Relaxed structures from a DFT study of CC(O)CC(CF2)O adsorbed on Al/Cu-terminated η2-CuAl(001) (axes b < c < a)

They can include metastable forms and reference structures, such as a clean host or a free molecule. Learned potentials proposed many of the starting structures, and made any amorphous part.

A slab (Al60C5Cu55F2O2), relaxed in rev-vdW-DF2 with the first 80 atoms held:
124
Lattice="11.861 0 0 -5.7262 10.3872 0 0 0 27.5" pbc="T T F"
Al 3.222 1.439 6
Cu 5.719 1.651 6.026
Al -0.295 3.516 6
Cu 2.202 3.728 6.026
Al 8.048 5.594 6
Cu -1.315 5.806 6.026
Al 4.531 7.671 6
Cu 7.028 7.883 6.026
Al 1.013 9.749 6
Cu 3.511 9.961 6.026
Al 8.217 1.863 6.053
Al 4.699 3.94 6.053
Al 1.182 6.018 6.053
Al -2.335 8.095 6.053
Al 6.008 10.173 6.053
Cu 1.074 1.818 7.314
Cu 9.417 3.895 7.314
Cu 5.9 5.973 7.314
Cu 2.382 8.05 7.314
Cu -1.135 10.128 7.314
Cu 10.333 1.429 7.399
Cu 6.815 3.507 7.399
Cu 3.298 5.584 7.399
Cu -0.219 7.662 7.399
Cu -3.737 9.739 7.399
Al 5.745 1.694 8.638
Al 2.228 3.772 8.638
Al -1.29 5.849 8.638
Al 7.054 7.926 8.638
Al 3.536 10.004 8.638
Al 2.954 0.985 8.86
Al -0.563 3.063 8.86
Al 7.78 5.14 8.86
Al 4.263 7.217 8.86
Al 0.745 9.295 8.86
Al 0.163 0.276 9.083
Al 8.507 2.353 9.083
Al 4.989 4.431 9.083
Al 1.472 6.508 9.083
Al -2.046 8.586 9.083
Cu 7.436 0.541 10.321
Cu 3.919 2.618 10.321
Cu 0.401 4.696 10.321
Cu -3.116 6.773 10.321
Cu 5.227 8.851 10.321
Cu 4.834 0.152 10.406
Cu 1.317 2.229 10.406
Cu -2.201 4.307 10.406
Cu 6.143 6.384 10.406
Cu 2.625 8.462 10.406
Al 9.552 0.107 11.668
Cu 0.189 0.319 11.694
Al 2.686 0.531 11.72
Al 6.035 2.185 11.668
Cu 8.532 2.397 11.694
Al -0.832 2.608 11.72
Al 2.517 4.262 11.668
Cu 5.015 4.474 11.694
Al 7.512 4.686 11.72
Al -1 6.34 11.668
Cu 1.497 6.551 11.694
Al 3.995 6.763 11.72
Al -4.518 8.417 11.668
Cu -2.02 8.629 11.694
Al 0.477 8.841 11.72
Cu 7.404 0.486 12.982
Cu 3.886 2.564 12.982
Cu 0.369 4.641 12.982
Cu -3.148 6.718 12.982
Cu 5.195 8.796 12.982
Cu 4.802 0.097 13.067
Cu 1.284 2.175 13.067
Cu -2.233 4.252 13.067
Cu 6.111 6.33 13.067
Cu 2.593 8.407 13.067
Al 0.214 0.362 14.305
Al 8.557 2.44 14.305
Al 5.04 4.517 14.305
Al 1.523 6.595 14.305
Al -1.995 8.672 14.305
Al 5.771 1.778 14.5
Al 2.277 3.831 14.54
Al -1.251 5.912 14.493
Al 7.098 7.979 14.536
Al 3.566 10.049 14.542
Al 2.983 1.029 14.732
Al 7.809 5.156 14.713
Al 0.722 9.309 14.688
Al -0.535 3.122 14.783
Al 4.287 7.25 14.823
Cu 7.633 0.89 16.004
Cu 10.29 1.255 16.013
Cu -0.327 7.476 16.041
Cu 5.434 9.194 16.015
Cu -3.894 9.655 16.044
Cu 6.777 3.314 16.093
Cu 3.238 5.431 16.105
Cu -2.873 7.174 16.099
Cu 4.219 3.046 16.154
Cu 0.665 5.079 16.186
Al 5.47 5.175 17.112
Al -1.723 9.247 17.121
Cu 3.057 1.137 17.225
Cu 7.931 5.219 17.21
Al 1.862 7.176 17.154
Cu 0.715 9.398 17.156
Al 5.539 1.279 17.283
Al 2.098 3.384 17.338
Al -1.521 5.425 17.27
Al 8.861 2.929 17.402
Cu -0.318 3.186 17.383
Al 6.965 7.539 17.445
Al 3.139 9.572 17.388
Cu 4.355 7.395 17.451
Al 0.657 0.876 17.748
C 10.344 1.832 18.087
C 10.279 0.603 18.831
O 9.083 0.019 18.957
O 7.071 8.347 19.038
C 5.764 10.289 19.105
C 5.888 8.919 19.327
C 4.826 7.872 19.491
F 5.343 6.709 20.049
F 3.76 8.19 20.271

A slab (Al60C5Cu55F2O2), relaxed in rev-vdW-DF2 with the first 80 atoms held:
124
Lattice="11.861 0 0 -5.7262 10.3872 0 0 0 27.5" pbc="T T F"
Al 3.222 1.439 6
Cu 5.719 1.651 6.026
Al -0.295 3.516 6
Cu 2.202 3.728 6.026
Al 8.048 5.594 6
Cu -1.315 5.806 6.026
Al 4.531 7.671 6
Cu 7.028 7.883 6.026
Al 1.013 9.749 6
Cu 3.511 9.961 6.026
Al 8.217 1.863 6.053
Al 4.699 3.94 6.053
Al 1.182 6.018 6.053
Al -2.335 8.095 6.053
Al 6.008 10.173 6.053
Cu 1.074 1.818 7.314
Cu 9.417 3.895 7.314
Cu 5.9 5.973 7.314
Cu 2.382 8.05 7.314
Cu -1.135 10.128 7.314
Cu 10.333 1.429 7.399
Cu 6.815 3.507 7.399
Cu 3.298 5.584 7.399
Cu -0.219 7.662 7.399
Cu -3.737 9.739 7.399
Al 5.745 1.694 8.638
Al 2.228 3.772 8.638
Al -1.29 5.849 8.638
Al 7.054 7.926 8.638
Al 3.536 10.004 8.638
Al 2.954 0.985 8.86
Al -0.563 3.063 8.86
Al 7.78 5.14 8.86
Al 4.263 7.217 8.86
Al 0.745 9.295 8.86
Al 0.163 0.276 9.083
Al 8.507 2.353 9.083
Al 4.989 4.431 9.083
Al 1.472 6.508 9.083
Al -2.046 8.586 9.083
Cu 7.436 0.541 10.321
Cu 3.919 2.618 10.321
Cu 0.401 4.696 10.321
Cu -3.116 6.773 10.321
Cu 5.227 8.851 10.321
Cu 4.834 0.152 10.406
Cu 1.317 2.229 10.406
Cu -2.201 4.307 10.406
Cu 6.143 6.384 10.406
Cu 2.625 8.462 10.406
Al 9.552 0.107 11.668
Cu 0.189 0.319 11.694
Al 2.686 0.531 11.72
Al 6.035 2.185 11.668
Cu 8.532 2.397 11.694
Al -0.832 2.608 11.72
Al 2.517 4.262 11.668
Cu 5.015 4.474 11.694
Al 7.512 4.686 11.72
Al -1 6.34 11.668
Cu 1.497 6.551 11.694
Al 3.995 6.763 11.72
Al -4.518 8.417 11.668
Cu -2.02 8.629 11.694
Al 0.477 8.841 11.72
Cu 7.404 0.486 12.982
Cu 3.886 2.564 12.982
Cu 0.369 4.641 12.982
Cu -3.148 6.718 12.982
Cu 5.195 8.796 12.982
Cu 4.802 0.097 13.067
Cu 1.284 2.175 13.067
Cu -2.233 4.252 13.067
Cu 6.111 6.33 13.067
Cu 2.593 8.407 13.067
Al 0.214 0.362 14.305
Al 8.557 2.44 14.305
Al 5.04 4.517 14.305
Al 1.523 6.595 14.305
Al -1.995 8.672 14.305
Al 5.792 1.747 14.522
Al 2.263 3.839 14.499
Al -1.223 5.908 14.512
Al 3.561 10.08 14.496
Al 2.976 1.033 14.745
Al -0.528 3.083 14.705
Al 7.024 7.863 14.721
Al 0.769 9.339 14.735
Al 7.804 5.149 14.75
Al 4.246 7.273 14.779
Cu 10.249 1.263 16.039
Cu 3.184 5.434 16.033
Cu -2.851 7.119 15.978
Cu -3.779 9.582 16.026
Cu 4.147 2.998 16.144
Cu 6.718 3.331 16.086
Cu 0.636 5.125 16.109
Cu -0.343 7.556 16.057
Cu 5.453 9.22 16.067
Cu 7.721 0.95 16.171
Al 8.951 3.09 17.113
Al 5.335 5.077 17.119
Cu -0.466 3.213 17.184
Cu 7.809 5.294 17.209
Al 1.828 7.149 17.172
Cu 0.86 9.418 17.24
Cu 3.152 1.111 17.292
Al 5.56 1.262 17.297
Al 1.969 3.375 17.277
Cu 4.324 7.3 17.321
Al 3.349 9.56 17.293
Al 0.351 0.964 17.416
Al -1.462 5.501 17.4
Al -1.59 9.149 17.645
C -3.896 10.314 18.041
Al 6.25 7.245 18.739
C -3.951 9.164 18.839
C -2.79 8.339 18.992
O 7.763 6.33 19.194
C -2.909 7.01 19.307
C -1.72 6.118 19.362
O 6.72 8.827 19.388
F -0.617 6.791 19.87
F -1.94 5.026 20.187

A slab (Al60C5Cu55F2O2), relaxed in rev-vdW-DF2 with the first 80 atoms held:
124
Lattice="11.861 0 0 -5.7262 10.3872 0 0 0 27.5" pbc="T T F"
Al 3.222 1.439 6
Cu 5.719 1.651 6.026
Al -0.295 3.516 6
Cu 2.202 3.728 6.026
Al 8.048 5.594 6
Cu -1.315 5.806 6.026
Al 4.531 7.671 6
Cu 7.028 7.883 6.026
Al 1.013 9.749 6
Cu 3.511 9.961 6.026
Al 8.217 1.863 6.053
Al 4.699 3.94 6.053
Al 1.182 6.018 6.053
Al -2.335 8.095 6.053
Al 6.008 10.173 6.053
Cu 1.074 1.818 7.314
Cu 9.417 3.895 7.314
Cu 5.9 5.973 7.314
Cu 2.382 8.05 7.314
Cu -1.135 10.128 7.314
Cu 10.333 1.429 7.399
Cu 6.815 3.507 7.399
Cu 3.298 5.584 7.399
Cu -0.219 7.662 7.399
Cu -3.737 9.739 7.399
Al 5.745 1.694 8.638
Al 2.228 3.772 8.638
Al -1.29 5.849 8.638
Al 7.054 7.926 8.638
Al 3.536 10.004 8.638
Al 2.954 0.985 8.86
Al -0.563 3.063 8.86
Al 7.78 5.14 8.86
Al 4.263 7.217 8.86
Al 0.745 9.295 8.86
Al 0.163 0.276 9.083
Al 8.507 2.353 9.083
Al 4.989 4.431 9.083
Al 1.472 6.508 9.083
Al -2.046 8.586 9.083
Cu 7.436 0.541 10.321
Cu 3.919 2.618 10.321
Cu 0.401 4.696 10.321
Cu -3.116 6.773 10.321
Cu 5.227 8.851 10.321
Cu 4.834 0.152 10.406
Cu 1.317 2.229 10.406
Cu -2.201 4.307 10.406
Cu 6.143 6.384 10.406
Cu 2.625 8.462 10.406
Al 9.552 0.107 11.668
Cu 0.189 0.319 11.694
Al 2.686 0.531 11.72
Al 6.035 2.185 11.668
Cu 8.532 2.397 11.694
Al -0.832 2.608 11.72
Al 2.517 4.262 11.668
Cu 5.015 4.474 11.694
Al 7.512 4.686 11.72
Al -1 6.34 11.668
Cu 1.497 6.551 11.694
Al 3.995 6.763 11.72
Al -4.518 8.417 11.668
Cu -2.02 8.629 11.694
Al 0.477 8.841 11.72
Cu 7.404 0.486 12.982
Cu 3.886 2.564 12.982
Cu 0.369 4.641 12.982
Cu -3.148 6.718 12.982
Cu 5.195 8.796 12.982
Cu 4.802 0.097 13.067
Cu 1.284 2.175 13.067
Cu -2.233 4.252 13.067
Cu 6.111 6.33 13.067
Cu 2.593 8.407 13.067
Al 0.214 0.362 14.305
Al 8.557 2.44 14.305
Al 5.04 4.517 14.305
Al 1.523 6.595 14.305
Al -1.995 8.672 14.305
Al 5.788 1.768 14.518
Al 2.278 3.831 14.518
Al -1.263 5.931 14.501
Al 7.077 7.959 14.575
Al 3.569 10.029 14.585
Al 2.987 1.036 14.719
Al 7.817 5.168 14.738
Al 4.276 7.226 14.697
Al 0.732 9.323 14.713
Al -0.539 3.125 14.766
Cu 10.278 1.284 16.022
Cu -3.84 9.642 16.005
Cu 7.69 0.897 16.079
Cu 6.784 3.331 16.098
Cu 3.227 5.425 16.059
Cu -0.326 7.492 16.059
Cu 5.466 9.241 16.096
Cu 4.229 3.057 16.159
Cu 0.652 5.091 16.163
Cu -2.907 7.21 16.168
Al 5.466 5.193 17.097
Al 1.88 7.19 17.127
Al -1.692 9.263 17.138
Cu 3.095 1.141 17.202
Cu 4.352 7.369 17.167
Cu 0.77 9.411 17.191
Al 5.569 1.294 17.302
Cu -0.356 3.183 17.326
Al 2.068 3.376 17.298
Cu 7.903 5.268 17.25
Al -1.538 5.421 17.262
Al 0.656 0.879 17.532
Al 8.819 2.964 17.478
Al 6.888 7.652 17.589
Al 3.223 9.575 17.555
C 10.299 1.884 18.13
C 10.399 0.663 18.895
C 11.658 0.066 19.078
O 3.529 10.36 19.135
O 7.128 8.358 19.201
C 6.202 9.212 19.728
C 5.591 8.824 20.889
F 5.839 7.676 21.5
F 4.758 9.572 21.587

A slab (Al60C5Cu55F2O2), relaxed in rev-vdW-DF2 with the first 80 atoms held:
124
Lattice="11.861 0 0 -5.7262 10.3872 0 0 0 27.5" pbc="T T F"
Al 3.222 1.439 6
Cu 5.719 1.651 6.026
Al -0.295 3.516 6
Cu 2.202 3.728 6.026
Al 8.048 5.594 6
Cu -1.315 5.806 6.026
Al 4.531 7.671 6
Cu 7.028 7.883 6.026
Al 1.013 9.749 6
Cu 3.511 9.961 6.026
Al 8.217 1.863 6.053
Al 4.699 3.94 6.053
Al 1.182 6.018 6.053
Al -2.335 8.095 6.053
Al 6.008 10.173 6.053
Cu 1.074 1.818 7.314
Cu 9.417 3.895 7.314
Cu 5.9 5.973 7.314
Cu 2.382 8.05 7.314
Cu -1.135 10.128 7.314
Cu 10.333 1.429 7.399
Cu 6.815 3.507 7.399
Cu 3.298 5.584 7.399
Cu -0.219 7.662 7.399
Cu -3.737 9.739 7.399
Al 5.745 1.694 8.638
Al 2.228 3.772 8.638
Al -1.29 5.849 8.638
Al 7.054 7.926 8.638
Al 3.536 10.004 8.638
Al 2.954 0.985 8.86
Al -0.563 3.063 8.86
Al 7.78 5.14 8.86
Al 4.263 7.217 8.86
Al 0.745 9.295 8.86
Al 0.163 0.276 9.083
Al 8.507 2.353 9.083
Al 4.989 4.431 9.083
Al 1.472 6.508 9.083
Al -2.046 8.586 9.083
Cu 7.436 0.541 10.321
Cu 3.919 2.618 10.321
Cu 0.401 4.696 10.321
Cu -3.116 6.773 10.321
Cu 5.227 8.851 10.321
Cu 4.834 0.152 10.406
Cu 1.317 2.229 10.406
Cu -2.201 4.307 10.406
Cu 6.143 6.384 10.406
Cu 2.625 8.462 10.406
Al 9.552 0.107 11.668
Cu 0.189 0.319 11.694
Al 2.686 0.531 11.72
Al 6.035 2.185 11.668
Cu 8.532 2.397 11.694
Al -0.832 2.608 11.72
Al 2.517 4.262 11.668
Cu 5.015 4.474 11.694
Al 7.512 4.686 11.72
Al -1 6.34 11.668
Cu 1.497 6.551 11.694
Al 3.995 6.763 11.72
Al -4.518 8.417 11.668
Cu -2.02 8.629 11.694
Al 0.477 8.841 11.72
Cu 7.404 0.486 12.982
Cu 3.886 2.564 12.982
Cu 0.369 4.641 12.982
Cu -3.148 6.718 12.982
Cu 5.195 8.796 12.982
Cu 4.802 0.097 13.067
Cu 1.284 2.175 13.067
Cu -2.233 4.252 13.067
Cu 6.111 6.33 13.067
Cu 2.593 8.407 13.067
Al 0.214 0.362 14.305
Al 8.557 2.44 14.305
Al 5.04 4.517 14.305
Al 1.523 6.595 14.305
Al -1.995 8.672 14.305
Al 5.755 1.764 14.538
Al 2.287 3.814 14.522
Al -1.268 5.91 14.511
Al 7.095 8.019 14.522
Al 3.569 10.024 14.556
Al -0.529 3.126 14.744
Al 7.783 5.175 14.727
Al 4.311 7.217 14.719
Al 0.739 9.303 14.71
Al 2.972 1.037 14.775
Cu 7.632 0.861 15.946
Cu 10.254 1.289 15.964
Cu 3.252 5.398 16.05
Cu 6.835 3.284 16.104
Cu 0.677 5.103 16.129
Cu -2.895 7.251 16.133
Cu -0.346 7.488 16.064
Cu 5.41 9.233 16.104
Cu -3.944 9.682 16.142
Cu 4.261 2.999 16.216
Al 5.458 5.062 17.143
Al 1.869 7.131 17.139
Al -1.682 9.328 17.093
Cu 7.917 5.305 17.201
Cu 4.362 7.286 17.219
Cu 0.791 9.363 17.177
Cu 3.017 1.148 17.314
Al 2.113 3.402 17.337
Al -1.52 5.489 17.272
Al 6.8 7.541 17.295
Cu -0.3 3.319 17.361
Al 5.6 1.3 17.528
Al 3.24 9.464 17.475
Al 0.499 0.878 17.703
Al 8.786 3.06 17.714
C 10.414 1.91 17.902
O 6.591 0.666 18.938
C 10.287 0.852 18.852
C 8.969 0.281 19.067
O 11.414 0.225 19.177
C 7.849 1.046 19.277
C 7.98 2.507 19.573
F 6.778 3.085 19.943
F 8.885 2.787 20.573

A slab (Al60C5Cu55F2O2), relaxed in rev-vdW-DF2 with the first 80 atoms held:
124
Lattice="11.861 0 0 -5.7262 10.3872 0 0 0 27.5" pbc="T T F"
Al 3.222 1.439 6
Cu 5.719 1.651 6.026
Al -0.295 3.516 6
Cu 2.202 3.728 6.026
Al 8.048 5.594 6
Cu -1.315 5.806 6.026
Al 4.531 7.671 6
Cu 7.028 7.883 6.026
Al 1.013 9.749 6
Cu 3.511 9.961 6.026
Al 8.217 1.863 6.053
Al 4.699 3.94 6.053
Al 1.182 6.018 6.053
Al -2.335 8.095 6.053
Al 6.008 10.173 6.053
Cu 1.074 1.818 7.314
Cu 9.417 3.895 7.314
Cu 5.9 5.973 7.314
Cu 2.382 8.05 7.314
Cu -1.135 10.128 7.314
Cu 10.333 1.429 7.399
Cu 6.815 3.507 7.399
Cu 3.298 5.584 7.399
Cu -0.219 7.662 7.399
Cu -3.737 9.739 7.399
Al 5.745 1.694 8.638
Al 2.228 3.772 8.638
Al -1.29 5.849 8.638
Al 7.054 7.926 8.638
Al 3.536 10.004 8.638
Al 2.954 0.985 8.86
Al -0.563 3.063 8.86
Al 7.78 5.14 8.86
Al 4.263 7.217 8.86
Al 0.745 9.295 8.86
Al 0.163 0.276 9.083
Al 8.507 2.353 9.083
Al 4.989 4.431 9.083
Al 1.472 6.508 9.083
Al -2.046 8.586 9.083
Cu 7.436 0.541 10.321
Cu 3.919 2.618 10.321
Cu 0.401 4.696 10.321
Cu -3.116 6.773 10.321
Cu 5.227 8.851 10.321
Cu 4.834 0.152 10.406
Cu 1.317 2.229 10.406
Cu -2.201 4.307 10.406
Cu 6.143 6.384 10.406
Cu 2.625 8.462 10.406
Al 9.552 0.107 11.668
Cu 0.189 0.319 11.694
Al 2.686 0.531 11.72
Al 6.035 2.185 11.668
Cu 8.532 2.397 11.694
Al -0.832 2.608 11.72
Al 2.517 4.262 11.668
Cu 5.015 4.474 11.694
Al 7.512 4.686 11.72
Al -1 6.34 11.668
Cu 1.497 6.551 11.694
Al 3.995 6.763 11.72
Al -4.518 8.417 11.668
Cu -2.02 8.629 11.694
Al 0.477 8.841 11.72
Cu 7.404 0.486 12.982
Cu 3.886 2.564 12.982
Cu 0.369 4.641 12.982
Cu -3.148 6.718 12.982
Cu 5.195 8.796 12.982
Cu 4.802 0.097 13.067
Cu 1.284 2.175 13.067
Cu -2.233 4.252 13.067
Cu 6.111 6.33 13.067
Cu 2.593 8.407 13.067
Al 0.214 0.362 14.305
Al 8.557 2.44 14.305
Al 5.04 4.517 14.305
Al 1.523 6.595 14.305
Al -1.995 8.672 14.305
Al 5.797 1.784 14.513
Al 2.26 3.825 14.532
Al -1.264 5.932 14.497
Al 7.109 7.942 14.528
Al 3.529 10.053 14.587
Al 3.001 1.036 14.748
Al -0.539 3.109 14.73
Al 0.718 9.342 14.718
Al 7.826 5.176 14.764
Al 4.273 7.226 14.761
Cu 5.417 9.18 15.922
Cu 10.269 1.291 16.038
Cu -3.855 9.62 15.983
Cu 7.679 0.935 16.118
Cu 4.17 3.025 16.147
Cu 6.782 3.343 16.12
Cu 3.214 5.415 16.061
Cu -0.341 7.503 16.052
Cu 0.644 5.11 16.158
Cu -2.915 7.234 16.206
Al 5.417 5.137 17.119
Al 1.866 7.185 17.106
Al -1.696 9.282 17.113
Cu -0.516 3.289 17.237
Cu 0.742 9.417 17.198
Cu 3.016 1.126 17.273
Al 5.516 1.292 17.287
Al 1.967 3.322 17.321
Cu 7.828 5.34 17.286
Al -1.579 5.465 17.262
Cu 4.36 7.333 17.297
Al 6.84 7.742 17.501
Al 8.827 2.988 17.553
Al 3.122 9.568 17.562
Al 0.758 0.368 17.849
C -0.772 1.532 18.004
C 10.019 1.137 18.823
O 6.454 9.243 18.933
O 8.978 1.953 19.046
C 5.096 9.151 19.244
C 4.13 10.128 19.186
C 4.675 7.72 19.292
F 5.67 6.937 19.891
F 3.546 7.505 20.038

A slab (Al60C5Cu55F2O2), relaxed in rev-vdW-DF2 with the first 80 atoms held:
124
Lattice="11.861 0 0 -5.7262 10.3872 0 0 0 27.5" pbc="T T F"
Al 3.222 1.439 6
Cu 5.719 1.651 6.026
Al -0.295 3.516 6
Cu 2.202 3.728 6.026
Al 8.048 5.594 6
Cu -1.315 5.806 6.026
Al 4.531 7.671 6
Cu 7.028 7.883 6.026
Al 1.013 9.749 6
Cu 3.511 9.961 6.026
Al 8.217 1.863 6.053
Al 4.699 3.94 6.053
Al 1.182 6.018 6.053
Al -2.335 8.095 6.053
Al 6.008 10.173 6.053
Cu 1.074 1.818 7.314
Cu 9.417 3.895 7.314
Cu 5.9 5.973 7.314
Cu 2.382 8.05 7.314
Cu -1.135 10.128 7.314
Cu 10.333 1.429 7.399
Cu 6.815 3.507 7.399
Cu 3.298 5.584 7.399
Cu -0.219 7.662 7.399
Cu -3.737 9.739 7.399
Al 5.745 1.694 8.638
Al 2.228 3.772 8.638
Al -1.29 5.849 8.638
Al 7.054 7.926 8.638
Al 3.536 10.004 8.638
Al 2.954 0.985 8.86
Al -0.563 3.063 8.86
Al 7.78 5.14 8.86
Al 4.263 7.217 8.86
Al 0.745 9.295 8.86
Al 0.163 0.276 9.083
Al 8.507 2.353 9.083
Al 4.989 4.431 9.083
Al 1.472 6.508 9.083
Al -2.046 8.586 9.083
Cu 7.436 0.541 10.321
Cu 3.919 2.618 10.321
Cu 0.401 4.696 10.321
Cu -3.116 6.773 10.321
Cu 5.227 8.851 10.321
Cu 4.834 0.152 10.406
Cu 1.317 2.229 10.406
Cu -2.201 4.307 10.406
Cu 6.143 6.384 10.406
Cu 2.625 8.462 10.406
Al 9.552 0.107 11.668
Cu 0.189 0.319 11.694
Al 2.686 0.531 11.72
Al 6.035 2.185 11.668
Cu 8.532 2.397 11.694
Al -0.832 2.608 11.72
Al 2.517 4.262 11.668
Cu 5.015 4.474 11.694
Al 7.512 4.686 11.72
Al -1 6.34 11.668
Cu 1.497 6.551 11.694
Al 3.995 6.763 11.72
Al -4.518 8.417 11.668
Cu -2.02 8.629 11.694
Al 0.477 8.841 11.72
Cu 7.404 0.486 12.982
Cu 3.886 2.564 12.982
Cu 0.369 4.641 12.982
Cu -3.148 6.718 12.982
Cu 5.195 8.796 12.982
Cu 4.802 0.097 13.067
Cu 1.284 2.175 13.067
Cu -2.233 4.252 13.067
Cu 6.111 6.33 13.067
Cu 2.593 8.407 13.067
Al 0.214 0.362 14.305
Al 8.557 2.44 14.305
Al 5.04 4.517 14.305
Al 1.523 6.595 14.305
Al -1.995 8.672 14.305
Al 5.777 1.772 14.503
Al 7.091 8.012 14.514
Al 3.57 10.077 14.531
Al 2.257 3.785 14.593
Al -1.255 5.875 14.598
Al 3.011 0.997 14.741
Al 7.759 5.174 14.709
Al 4.294 7.272 14.722
Al 0.766 9.339 14.715
Al -0.536 3.092 14.76
Cu 6.681 3.361 16.048
Cu 3.191 5.498 16.014
Cu -0.283 7.546 16.031
Cu 7.662 0.969 16.15
Cu 10.236 1.305 16.076
Cu 0.638 5.109 16.082
Cu -2.874 7.146 16.061
Cu -3.771 9.57 16.086
Cu 4.136 3.066 16.209
Cu 5.503 9.306 16.161
Al 0.588 1 17.114
Al 5.342 5.135 17.134
Al 5.442 1.208 17.237
Al 8.836 3.042 17.155
Cu 7.792 5.278 17.198
Cu 4.398 7.389 17.198
Cu 0.821 9.413 17.191
Cu 3.008 1.12 17.255
Cu -0.608 3.217 17.314
Al 6.877 7.552 17.299
Al 3.288 9.595 17.268
Al 1.921 7.169 17.487
Al -1.722 9.101 17.52
Al 2.077 3.401 17.569
Al -1.654 5.481 17.591
C 0.584 4.483 18.192
C 0.5 5.731 18.906
C -0.759 6.343 19.082
O 1.642 6.434 19.105
O -1.946 8.444 19.16
C -1.009 7.609 19.691
C -0.367 8.034 20.824
F -0.606 9.199 21.406
F 0.482 7.31 21.526
